DFT results

Compound, Space group, System, Theory, Remark, Result
Mg2Si5N8, Cc, -, Boltzmann equation in the hybrid HSE06, -, "fraction of the lattice thermal conductivity due to wave-like tunneling at 300 K with the HSE06 hybrid functional 7.11 %; lattice thermal conductivity anisotropy ratio κ_max/κ_min at 300 K (BTE, HSE06) 1.75; min. principal κ_L (300 K, BTE, HSE06) 7.87 W m⁻¹ K⁻¹; mean fractional phonon linewidth ⟨Γ/ω⟩ at T = 300 K from HSE06 1.2 %; orientationally averaged κ_ph at T = 300 K from the BTE with HSE06 force constants 10.67 W m⁻¹ K⁻¹"
TaNi6In, P63/mmc, -, r2SCAN, -, modulus of elasticity in shear 94 GPa; modulus of elasticity in tension 246 GPa
NdTbS3, Pnma, -, an optimally tuned hybrid, 4f levels left out, calculated band-gap energy 1.85 eV
K3Cd2SbO6, C2/m, -, an optimally tuned hybrid (PBE-based), -, optimally tuned α_SR 22.9 %; spatial spread of the Wannier orbital on which the hybrid functional is tuned 1.45 Å²
ZnBeGe2N4, Pc, temperature: 300, r2SCAN, -, lattice contribution to the c-axis thermal conductivity at 300 K from Boltzmann transport theory at the r2SCAN level 46.08 W m⁻¹ K⁻¹
GeTe3, Pmm2, -, HSEsol, -, calculated band-gap energy 0.00 eV
Ba2CdTe3, Pnma, (100) surface, r2SCAN+rVV10, -, surface energy γ 0.56 J/m2
AgCuHgGeSe4, I-4, -, r2SCAN+rVV10, -, K_0 59 GPa
AgCuZnSiTe4, I-4, (001) surface, r2SCAN, -, surface energy γ 0.33 J/m2
BeSnP2, I-42d, -, HSE06, -, calculated min. direct gap 1.74 eV
CdRuO4, P2/c, -, Boltzmann equation in r2SCAN, without scattering by spins, "r2SCAN anisotropy ratio (max/min) of the lattice thermal conductivity κ_L at 300 K 3.24; smallest principal value of the lattice thermal conductivity tensor at 300 K calculated with the r²SCAN functional 1.22 W m⁻¹ K⁻¹; average κ_L at 300 K (BTE, r2SCAN) 2.37 W m⁻¹ K⁻¹"
grattarolaite (Fe3O3(PO4)), R3m, -, r2SCAN+U, -, maximum zone-center phonon frequency without the nonanalytic correction 1080 cm⁻¹; ratio of strongest-line to total infrared intensity (I_max/I_tot) 26 %; integrated intensity of the strongest infrared band 2916 km/mol per formula unit; volume-normalized sum of all IR mode intensities 87.73 km/mol per Å³; ν (strongest IR line) 1080 cm⁻¹